Relaxed structures from a DFT study of these cases:
- W on Ga's site with added F near the interface of amorphous HfO2 on amorphous InGaZnO4
- W on Ga's site near the interface of amorphous HfO2 on amorphous InGaZnO4

They can include metastable forms and reference structures, such as a clean host or a free molecule. Learned potentials proposed many of the starting structures, and made any amorphous part.

A periodic cell (Ga19Hf40In20O160WZn20, net moment 1 μB), relaxed in HSE06:
260
Lattice="11 0 0 0 11 0 0 0 26.3517" pbc="T T T"
O 7.87 1.06 0.051
O 6.047 8.415 0.099
In 1.709 9.322 0.237
O 4.361 5.731 0.424
O 5.17 0.094 0.463
Ga 0.866 4.338 0.714
O 3.424 8.286 0.656
In 9.53 2.151 0.885
O 10.386 5.612 0.887
Zn 5.217 2.029 0.998
O 0.188 7.979 1.117
O 7.654 9.784 1.507
Zn 6.978 7.501 1.58
O 7.184 5.425 1.688
In 4.829 9.572 1.801
O 0.736 10.3 1.846
In 1.873 1.043 1.909
In 9.695 9.554 1.863
O 0.775 2.856 1.993
O 1.845 5.38 1.963
Zn 7.263 0.595 2.052
O 3.639 2.151 2.2
Ga 8.997 5.517 2.232
In 3.629 6.612 2.188
O 8.779 7.455 2.311
O 6.605 2.422 2.357
Ga 0.642 6.766 2.451
O 9.252 0.882 2.645
O 9.233 3.669 2.636
O 5.349 7.756 2.758
O 3.193 10.448 2.806
Zn 2.934 3.783 2.885
Zn 6.187 4.217 2.907
O 1.974 7.828 3.103
O 4.493 4.898 3.446
O 5.845 10.846 3.379
O 10.462 5.929 3.628
Ga 1.624 9.618 3.559
Zn 4.224 0.927 3.706
Zn 8.133 2.45 3.816
In 0.097 3.848 3.791
O 10.288 9.307 3.917
O 1.204 0.614 4.089
O 7.673 5.999 4.53
In 9.118 7.611 4.518
In 10.187 0.372 4.599
O 1.987 4.037 4.575
In 5.802 7.189 4.711
Ga 6.822 10.389 4.841
O 3.69 6.855 4.929
O 6.772 3.293 5.014
O 7.279 8.661 4.976
O 8.161 0.697 5.197
O 10.242 2.647 5.219
O 3.732 1.693 5.398
O 2.077 9.45 5.399
In 3.637 4.856 5.518
Ga 7.267 4.823 5.889
In 2.002 0.61 6.076
Zn 5.425 2.175 6.055
Ga 2.999 8.041 6.098
O 5.944 0.114 6.3
O 5.642 5.63 6.273
O 9.922 7.495 6.453
O 10.971 10.713 6.507
O 4.742 8.508 6.701
Zn 0.373 8.77 6.847
Ga 7.752 1.031 7.041
Ga 10.674 3.073 6.963
O 8.323 4.905 7.403
O 1.845 7.442 7.379
Ga 4.804 10.191 7.432
O 3.311 4.493 7.529
O 0.063 4.785 7.508
O 1.019 1.915 7.599
Ga 9.739 6.122 7.617
O 6.499 2.287 7.677
Zn 5.557 6.996 7.664
O 3.056 10.69 7.709
O 9.22 2.186 7.76
O 8.443 10.617 7.969
Zn 1.773 5.614 8.084
In 10.38 0.37 8.423
O 7.189 7.316 8.635
In 7.855 3.453 8.933
O 0.517 9.491 8.943
O 5.707 10.474 8.979
Zn 2.101 2.154 9.138
In 7.418 9.264 9.129
Ga 4.207 4.473 9.22
O 4.604 6.368 9.209
O 10.123 6.787 9.341
Ga 2.333 9.898 9.273
Zn 5.564 1.399 9.444
O 3.986 2.626 9.527
O 3.736 8.881 9.884
O 6.14 4.423 10.015
O 2.511 5.297 10.065
O 2.224 0.384 10.318
O 7.257 1.919 10.262
Ga 10.627 8.47 10.284
O 10.173 1.003 10.367
In 6.41 6.531 10.473
Ga 3.377 7.062 10.487
O 9.022 4.018 10.641
O 8.956 9.455 10.552
Ga 9.692 5.738 10.801
O 1.448 2.708 10.928
O 1.803 7.764 11.082
O 6.412 8.738 11.053
Ga 4.863 9.831 11.101
O 5.112 0.644 11.329
In 8.405 0.584 11.302
Zn 0.71 0.8 11.526
In 3.456 1.813 11.581
Ga 1.749 4.376 11.607
O 8.212 6.496 11.595
Zn 6.798 3.3 11.695
O 0.074 5.233 11.892
O 4.686 6.671 11.864
O 3.523 3.879 12.165
In 8.261 8.519 12.386
In 9.802 3.236 12.487
W 0.832 8.266 12.599
O 0.468 10.043 12.703
O 4.166 9.385 12.759
O 7.931 2.118 12.879
Ga 4.533 5.166 12.877
O 8.226 10.527 13.068
O 10.763 1.568 13.175
O 6.24 4.483 13.175
O 2.636 1.017 13.309
O 1.921 6.705 13.44
O 10.375 7.422 13.48
Zn 5.388 8.142 13.46
O 1.177 3.871 13.577
Zn 7.772 5.825 13.747
O 7.144 7.629 13.823
O 9.384 4.616 13.988
Zn 10.17 10.79 13.959
Zn 3.185 10.276 14.13
Hf 0.261 5.644 14.185
Hf 1.433 2.09 14.483
Hf 7.404 1.008 14.656
O 4.258 5.537 14.68
O 1.785 8.834 14.783
O 5.646 2.281 15.098
Hf 2.931 7.168 15.258
O 4.663 8.212 15.32
Hf 5.656 4.263 15.416
O 0.623 0.316 15.505
O 8.913 10.922 15.465
O 8.424 2.39 15.725
O 7.335 5.223 15.693
O 6.055 10.842 15.712
O 2.866 2.619 15.847
O 1.652 5.637 15.841
O 0.088 2.808 15.924
O 10.207 5.995 15.938
O 3.304 10.752 16.032
Hf 9.163 4.283 16.228
Hf 4.503 1.254 16.522
Hf 9.996 1.177 16.605
Hf 1.285 9.728 16.706
Hf 5.818 9.037 16.759
O 7.5 8.066 16.93
O 2.382 7.834 17.149
O 10.79 8.251 17.153
O 5.374 4.302 17.347
Hf 1.75 3.352 17.481
Hf 0.591 6.407 17.469
O 10.868 4.326 17.674
O 10.463 10.604 17.823
O 5.086 7.413 17.909
O 5.83 1.473 18.036
O 8.29 4.619 17.984
Hf 9.025 8.76 18.139
Hf 6.727 6.114 18.171
O 9.312 1.978 18.321
O 3.455 2.285 18.259
O 2.249 10.248 18.342
O 5.085 9.925 18.495
O 1.017 1.955 18.626
O 2.089 5.142 18.563
O 7.945 10.405 18.575
Hf 3.528 8.499 19.01
Hf 5.198 3.21 19.153
O 8.116 7.188 19.202
Hf 9.815 3.768 19.325
O 10.576 6.127 19.332
Hf 6.296 0.25 19.743
Hf 9.655 0.4 19.657
Hf 2.541 0.831 19.672
O 5.827 5.291 19.711
O 1.651 7.763 19.688
O 9.967 8.975 19.973
O 6.819 2.499 20.168
O 4.538 1.268 20.362
Hf 1.367 5.762 20.384
O 0.515 0.167 20.61
O 8.626 4.768 20.559
O 2.982 9.916 20.607
O 0.414 4.024 20.725
O 4.245 7.591 20.656
O 9.697 2.185 20.767
O 4.16 3.825 20.794
O 8.086 0.175 20.929
Hf 9.244 6.681 20.921
Hf 0.787 9.119 21.033
O 2.26 1.994 21.369
O 5.973 9.916 21.43
Hf 4.656 5.718 21.599
Hf 7.493 3.544 21.74
O 0.151 7.026 21.748
Hf 0.376 2.224 21.875
O 7.897 7.825 21.861
O 2.533 5.929 21.99
Hf 4.173 9.219 22.245
Hf 4.106 2.324 22.316
O 6.497 5.212 22.29
Hf 7.887 9.776 22.388
O 2.067 8.685 22.596
O 10.057 9.555 22.569
O 4.023 0.218 22.834
O 6.136 2.421 22.88
O 8.945 5.654 22.869
O 5.078 7.385 23.085
O 4.133 4.282 23.21
O 8.675 2.911 23.254
O 0.597 0.812 23.452
O 0.376 3.382 23.524
Hf 1.52 6.966 23.453
Hf 7.239 6.728 23.561
O 8.497 0.113 24.011
O 7.241 8.764 24.107
O 3.237 2.104 24.286
Hf 9.675 4.418 24.344
Hf 10.382 10.415 24.369
O 3.954 9.264 24.493
O 6.105 0.312 24.57
Hf 7.287 1.999 24.579
O 0.084 6.021 24.594
O 2.946 6.344 24.693
Hf 4.108 0.234 24.861
O 5.882 5.847 24.886
O 0.608 8.629 24.888
Hf 1.186 2.06 25.001
Hf 3.986 4.363 25.172
O 8.48 6.35 25.264
Hf 4.571 7.427 25.313
O 8.225 3.604 25.604
O 5.545 3.077 25.732
Hf 7.269 10.027 25.776
O 10.777 0.808 25.913
O 10.726 3.341 25.935
Hf 10.146 7.275 25.86
O 9.295 9.245 25.881
O 2.244 3.691 25.993
O 2.362 0.377 26.11
Zn 6.846 4.829 26.239

A periodic cell (Ga19Hf40In20O160WZn20, charge -1), relaxed in HSE06:
260
Lattice="11 0 0 0 11 0 0 0 26.3517" pbc="T T T"
O 7.895 1.07 0.032
O 6.059 8.404 0.075
In 1.716 9.311 0.24
O 4.352 5.722 0.404
O 5.177 0.082 0.451
O 3.437 8.281 0.645
Ga 0.837 4.328 0.706
O 10.351 5.582 0.847
In 9.565 2.117 0.923
Zn 5.229 2.022 1.008
O 0.212 7.95 1.109
O 7.649 9.791 1.49
Zn 6.984 7.494 1.567
O 7.183 5.42 1.686
In 4.839 9.573 1.809
O 0.741 10.285 1.831
In 1.874 1.032 1.924
O 1.834 5.368 1.94
In 9.696 9.547 1.872
O 0.736 2.826 1.96
Zn 7.278 0.59 2.079
O 3.638 2.148 2.187
Ga 8.996 5.511 2.229
In 3.642 6.598 2.188
O 6.625 2.409 2.343
O 8.792 7.462 2.273
Ga 0.666 6.766 2.464
O 9.273 0.829 2.639
O 9.235 3.653 2.627
O 5.361 7.755 2.738
O 3.198 10.445 2.798
Zn 2.954 3.782 2.884
Zn 6.221 4.198 2.951
O 2.003 7.822 3.101
O 4.505 4.91 3.407
O 5.85 10.836 3.388
O 10.463 5.929 3.606
Ga 1.631 9.61 3.566
Zn 4.237 0.928 3.709
In 0.102 3.839 3.787
Zn 8.166 2.447 3.853
O 10.329 9.285 3.914
O 1.207 0.603 4.076
O 7.701 5.992 4.499
In 9.136 7.606 4.521
In 10.196 0.351 4.615
O 1.994 4.044 4.557
In 5.824 7.184 4.691
O 3.714 6.846 4.945
Ga 6.822 10.393 4.864
O 6.774 3.31 4.986
O 7.299 8.665 4.968
O 8.169 0.704 5.201
O 10.227 2.64 5.207
O 3.737 1.704 5.388
O 2.102 9.45 5.401
In 3.678 4.826 5.509
Ga 7.301 4.823 5.88
In 2.018 0.625 6.069
Zn 5.417 2.217 6.078
Ga 3.039 8.048 6.109
O 5.961 0.136 6.326
O 5.679 5.636 6.266
O 9.945 7.512 6.46
O 10.995 10.705 6.516
O 4.769 8.537 6.718
Zn 0.408 8.774 6.83
Ga 10.676 3.094 6.948
Ga 7.757 1.059 7.052
O 8.345 4.913 7.403
O 1.879 7.479 7.406
O 3.315 4.491 7.537
O 0.081 4.806 7.489
Ga 4.817 10.217 7.46
O 1.022 1.931 7.587
Ga 9.747 6.134 7.618
Zn 5.64 7.023 7.628
O 6.51 2.322 7.699
O 3.069 10.731 7.725
O 9.237 2.203 7.772
Zn 1.786 5.634 8.032
O 8.458 10.646 7.991
In 10.403 0.396 8.419
O 7.257 7.316 8.639
In 7.914 3.488 8.971
O 0.537 9.497 8.996
O 5.722 10.508 9.021
Zn 2.114 2.233 9.104
In 7.437 9.273 9.114
Ga 4.25 4.511 9.186
O 4.668 6.399 9.177
Ga 2.346 9.953 9.279
Zn 5.582 1.453 9.427
O 10.142 6.771 9.358
O 3.988 2.679 9.565
O 3.767 8.929 9.863
O 6.157 4.432 10.063
O 2.541 5.405 10.059
Ga 10.597 8.434 10.238
O 2.232 0.44 10.335
O 7.28 1.959 10.283
O 10.146 0.956 10.389
Ga 3.427 7.117 10.415
In 6.45 6.525 10.46
O 8.978 9.366 10.583
O 9.21 3.991 10.702
O 1.396 2.794 10.879
Ga 9.751 5.733 10.853
O 6.416 8.748 11.049
Ga 4.892 9.893 11.091
O 1.962 7.958 11.217
In 8.359 0.54 11.284
O 5.13 0.715 11.349
Zn 0.707 0.845 11.494
Ga 1.719 4.459 11.54
In 3.443 1.861 11.577
O 8.24 6.472 11.633
Zn 6.695 3.233 11.724
O 0.279 5.66 11.894
O 4.668 6.699 11.856
O 3.411 3.921 12.249
In 8.167 8.509 12.395
In 9.735 3.115 12.556
W 0.791 8.112 12.57
O 0.46 9.873 12.64
O 4.214 9.456 12.768
O 7.866 2.077 12.915
Ga 4.5 5.196 12.866
O 8.219 10.501 13.079
O 10.754 1.448 13.18
O 6.182 4.46 13.182
O 2.601 1.016 13.286
O 0.969 3.812 13.509
O 1.891 6.722 13.531
O 10.336 7.466 13.514
Zn 5.339 8.131 13.46
Zn 7.741 5.794 13.705
O 7.086 7.59 13.837
Zn 10.158 10.697 13.935
O 9.366 4.615 13.954
Zn 3.19 10.286 14.137
Hf 0.246 5.599 14.206
Hf 1.402 2.061 14.477
Hf 7.385 0.973 14.671
O 4.243 5.563 14.684
O 1.835 8.846 14.866
O 5.63 2.276 15.106
Hf 2.933 7.171 15.333
O 4.649 8.228 15.343
Hf 5.626 4.261 15.404
O 0.614 0.299 15.494
O 8.907 10.891 15.465
O 8.415 2.367 15.72
O 7.32 5.192 15.67
O 6.037 10.832 15.732
O 2.837 2.637 15.822
O 0.062 2.796 15.916
O 1.634 5.59 15.853
O 10.18 5.978 15.931
O 3.287 10.787 16.039
Hf 9.129 4.264 16.224
Hf 4.49 1.27 16.531
Hf 9.984 1.156 16.594
Hf 1.28 9.723 16.72
Hf 5.819 9.034 16.78
O 7.49 8.038 16.934
O 10.777 8.236 17.145
O 2.362 7.798 17.204
O 5.359 4.299 17.343
Hf 1.737 3.355 17.471
Hf 0.561 6.386 17.476
O 10.845 4.313 17.672
O 10.465 10.592 17.813
O 5.072 7.405 17.912
O 5.824 1.469 18.042
O 8.268 4.603 17.974
Hf 9.015 8.745 18.14
O 3.447 2.291 18.246
Hf 6.712 6.108 18.174
O 9.297 1.955 18.312
O 2.257 10.241 18.347
O 5.084 9.913 18.512
O 1.01 1.95 18.613
O 2.065 5.136 18.567
O 7.93 10.387 18.558
Hf 3.516 8.496 19.032
Hf 5.194 3.209 19.158
O 8.105 7.178 19.208
Hf 9.802 3.736 19.321
O 10.562 6.137 19.325
Hf 6.291 0.246 19.746
Hf 9.658 0.376 19.653
Hf 2.534 0.829 19.676
O 5.812 5.289 19.71
O 1.642 7.766 19.718
O 9.958 9.004 19.96
O 6.814 2.503 20.174
O 4.531 1.269 20.356
Hf 1.351 5.764 20.392
O 8.609 4.748 20.534
O 0.523 0.162 20.6
O 2.985 9.921 20.614
O 0.39 4.024 20.717
O 4.239 7.587 20.664
O 9.704 2.161 20.754
O 4.148 3.824 20.791
O 8.082 0.166 20.915
Hf 9.229 6.649 20.927
Hf 0.769 9.122 21.053
O 2.252 1.998 21.366
O 5.972 9.913 21.432
Hf 4.642 5.716 21.608
O 0.13 7.015 21.75
Hf 7.49 3.548 21.755
Hf 0.369 2.222 21.882
O 7.907 7.817 21.859
O 2.518 5.925 21.99
Hf 4.102 2.324 22.32
O 6.485 5.213 22.283
Hf 4.17 9.222 22.257
Hf 7.89 9.769 22.385
O 2.062 8.681 22.597
O 10.072 9.549 22.554
O 4.024 0.223 22.833
O 8.922 5.614 22.845
O 6.132 2.427 22.877
O 5.072 7.383 23.083
O 8.691 2.881 23.238
O 4.124 4.282 23.207
O 0.594 0.805 23.442
O 0.382 3.382 23.518
Hf 1.508 6.965 23.463
Hf 7.229 6.726 23.566
O 8.504 0.097 23.995
O 7.235 8.768 24.091
O 3.235 2.105 24.281
Hf 9.664 4.413 24.345
Hf 10.383 10.402 24.374
O 3.959 9.267 24.484
O 6.11 0.316 24.563
Hf 7.296 2 24.58
O 0.07 6.014 24.583
O 2.937 6.344 24.684
Hf 4.111 0.236 24.868
O 5.876 5.844 24.878
O 0.608 8.615 24.883
Hf 1.182 2.046 25
Hf 3.967 4.355 25.173
O 8.478 6.369 25.23
Hf 4.569 7.423 25.316
O 8.178 3.642 25.548
O 5.525 3.071 25.731
Hf 7.269 10.03 25.773
O 10.788 0.777 25.902
O 10.697 3.309 25.916
Hf 10.141 7.267 25.867
O 9.295 9.237 25.871
O 2.216 3.693 25.974
O 2.366 0.373 26.096
Zn 6.799 4.815 26.258

A periodic cell (Ga20Hf40In20O160Zn20), relaxed in r2SCAN:
260
Lattice="11 0 0 0 11 0 0 0 26.3517" pbc="T T T"
O 7.904 1.004 0.063
O 6.087 8.353 0.106
In 1.753 9.267 0.259
O 4.426 5.672 0.448
O 5.204 0.056 0.474
Ga 0.897 4.313 0.725
O 3.474 8.228 0.684
In 9.554 2.137 0.892
O 10.388 5.559 0.892
Zn 5.26 1.995 1.011
O 0.23 7.927 1.131
O 7.637 9.75 1.537
Zn 7.002 7.471 1.607
O 7.204 5.396 1.7
In 4.87 9.543 1.834
In 1.899 1.022 1.906
In 9.714 9.549 1.86
O 0.767 10.268 1.853
O 0.778 2.828 1.997
O 1.866 5.353 1.988
Zn 7.291 0.576 2.067
O 3.676 2.136 2.198
Ga 9.017 5.489 2.249
In 3.667 6.576 2.219
O 8.812 7.438 2.302
O 6.644 2.404 2.366
Ga 0.679 6.752 2.492
O 9.285 0.82 2.63
O 9.243 3.637 2.656
O 5.389 7.729 2.793
O 3.22 10.427 2.832
Zn 2.969 3.746 2.924
Zn 6.203 4.196 2.926
O 2.007 7.816 3.144
O 5.861 10.848 3.403
O 4.512 4.877 3.477
Ga 1.63 9.608 3.583
Zn 4.243 0.917 3.716
O 10.476 5.915 3.65
In 0.123 3.832 3.797
Zn 8.144 2.45 3.859
O 10.35 9.291 3.928
O 1.236 0.626 4.085
O 7.678 6.012 4.538
In 9.141 7.611 4.52
In 10.199 0.386 4.583
O 2.009 4.013 4.602
In 5.814 7.22 4.778
Ga 6.847 10.405 4.863
O 6.763 3.316 5.008
O 3.704 6.854 4.96
O 7.318 8.68 4.998
O 8.168 0.724 5.217
O 10.218 2.638 5.207
O 3.742 1.74 5.376
O 2.082 9.459 5.44
In 3.655 4.844 5.566
Ga 7.268 4.838 5.897
In 2.022 0.652 6.087
Zn 5.416 2.204 6.056
Ga 3.018 8.042 6.137
O 5.973 0.124 6.337
O 5.65 5.637 6.338
O 9.935 7.539 6.471
O 10.966 10.757 6.476
O 4.764 8.518 6.737
Zn 0.407 8.817 6.77
Ga 10.646 3.079 6.95
Ga 7.717 1.032 7.085
O 0.08 4.793 7.438
O 8.34 4.94 7.396
O 1.828 7.454 7.389
Ga 4.867 10.196 7.495
O 1.009 1.948 7.61
O 3.286 4.538 7.587
Ga 9.775 6.13 7.591
O 6.45 2.32 7.677
Zn 5.548 6.998 7.746
O 3.128 10.771 7.719
O 9.185 2.206 7.754
O 8.43 10.623 8.035
Zn 1.74 5.647 8.107
In 10.386 0.4 8.397
O 7.175 7.334 8.706
O 0.6 9.559 8.823
In 7.799 3.51 8.909
O 5.711 10.499 9.079
Zn 1.996 2.302 9.202
Ga 4.19 4.585 9.271
O 4.491 6.492 9.28
O 10.251 6.713 9.332
In 7.526 9.261 9.277
Ga 2.362 10.054 9.276
Zn 5.453 1.474 9.487
O 3.904 2.748 9.608
O 6.088 4.529 10.008
O 3.627 8.96 10.021
O 2.369 5.474 10.11
Ga 10.886 8.379 10.072
O 7.177 1.985 10.227
O 2.146 0.515 10.322
O 10.141 0.935 10.343
O 8.971 4.027 10.614
In 6.29 6.663 10.57
Ga 3.13 7.203 10.578
O 9.256 9.077 10.578
Ga 9.583 5.754 10.783
O 1.321 2.838 10.956
O 1.37 7.98 11.104
O 6.442 8.84 11.103
Ga 4.889 9.94 11.115
In 8.382 0.746 11.327
O 5.008 0.774 11.364
Zn 0.635 0.595 11.586
Zn 6.771 3.43 11.644
Ga 1.65 4.504 11.617
O 8.142 6.515 11.614
In 3.324 1.93 11.671
O 10.964 5.307 11.914
O 4.519 6.795 11.917
O 3.382 4.01 12.241
In 9.83 3.34 12.514
In 8.564 8.501 12.527
O 0.166 9.968 12.611
O 7.874 2.236 12.82
O 4.194 9.529 12.8
Ga 4.429 5.282 12.956
Ga 1.012 8.378 13.004
O 8.044 10.561 12.963
O 10.625 1.539 13.07
O 6.177 4.576 13.144
O 2.422 1.082 13.349
O 1.99 6.709 13.431
O 10.343 7.536 13.409
Zn 5.48 8.353 13.483
O 0.918 3.902 13.653
Zn 7.651 5.909 13.742
O 7.186 7.733 13.855
Zn 10.019 10.81 13.89
O 9.225 4.758 13.966
Hf 0.176 5.79 14.155
Zn 3.207 10.425 14.157
Hf 7.112 1.115 14.481
Hf 1.157 2.098 14.534
O 5.241 2.119 14.702
O 1.866 8.879 14.734
O 4.317 5.505 14.786
Hf 3.03 7.137 15.241
Hf 5.765 4.032 15.321
O 4.711 8.289 15.324
O 8.666 0.129 15.362
O 0.483 0.281 15.529
O 7.589 2.785 15.534
O 10.37 2.65 15.62
O 5.955 10.893 15.734
O 1.629 5.74 15.77
O 7.153 5.381 15.936
O 2.454 2.581 15.983
O 10.164 5.967 15.96
Hf 9.092 4.233 16.106
O 3.202 10.84 16.072
Hf 4.49 1.328 16.517
Hf 9.846 0.997 16.635
Hf 1.372 9.749 16.714
Hf 5.88 9.068 16.768
O 7.612 8.158 16.893
O 4.923 3.535 17.006
O 2.465 7.842 17.134
O 10.862 8.225 17.123
Hf 0.642 6.364 17.422
O 0.076 4.171 17.526
Hf 1.95 3.334 17.762
O 5.191 7.383 17.848
O 8.493 4.597 17.95
Hf 6.943 6.163 17.946
O 10.565 10.563 17.868
O 5.874 1.32 18.045
Hf 9.138 8.752 18.148
O 9.297 1.947 18.301
O 3.453 2.04 18.383
O 2.287 10.193 18.397
O 2.227 5.209 18.6
O 5.152 9.827 18.573
O 8.066 10.43 18.551
O 0.995 2.002 18.874
Hf 3.605 8.403 18.994
Hf 5.29 3.08 19.096
Hf 9.965 3.727 19.231
O 5.97 4.987 19.153
O 8.228 7.162 19.151
O 10.648 6.013 19.279
Hf 9.719 0.4 19.698
O 1.681 7.751 19.704
Hf 6.349 0.178 19.768
Hf 2.587 0.721 19.769
O 10.023 8.92 19.999
O 6.902 2.381 20.164
O 4.621 1.183 20.444
Hf 1.43 5.781 20.402
O 8.724 4.692 20.502
O 4.275 7.409 20.619
O 3.07 9.823 20.646
O 0.565 0.112 20.678
O 0.508 4.02 20.735
O 9.732 2.186 20.771
O 4.299 3.801 20.776
Hf 9.293 6.598 20.886
O 8.16 0.099 20.955
Hf 0.819 9.066 21.071
O 2.339 1.966 21.433
O 6.029 9.821 21.466
Hf 7.611 3.466 21.687
Hf 4.62 5.647 21.703
O 0.171 6.979 21.75
O 7.959 7.75 21.844
Hf 0.44 2.232 21.867
O 6.544 5.176 22.132
O 2.531 5.854 22.067
Hf 4.191 2.272 22.325
Hf 4.22 9.178 22.282
Hf 7.952 9.694 22.404
O 2.111 8.627 22.632
O 10.113 9.485 22.6
O 4.066 0.162 22.858
O 6.213 2.397 22.882
O 8.966 5.555 22.851
O 5.098 7.316 23.104
O 4.172 4.235 23.241
O 8.75 2.837 23.261
O 0.631 0.782 23.46
O 0.444 3.366 23.528
Hf 7.274 6.649 23.53
Hf 1.537 6.923 23.506
O 8.54 0.051 24.025
O 7.285 8.682 24.114
O 3.305 2.066 24.313
Hf 9.712 4.364 24.351
Hf 10.432 10.38 24.387
O 4.001 9.211 24.526
O 6.147 0.259 24.571
Hf 7.346 1.941 24.574
O 0.095 5.978 24.619
O 2.969 6.301 24.737
Hf 4.149 0.193 24.891
O 5.917 5.76 24.86
O 0.631 8.579 24.909
Hf 1.232 2.02 25.006
Hf 4.036 4.293 25.215
O 8.498 6.288 25.251
Hf 4.619 7.365 25.33
O 8.269 3.547 25.625
O 5.6 3.02 25.742
Hf 7.296 9.974 25.788
O 10.819 0.774 25.932
O 10.777 3.306 25.929
Hf 10.153 7.227 25.89
O 9.32 9.211 25.921
O 2.291 3.644 26.03
O 2.4 0.335 26.119
Zn 6.896 4.795 26.247
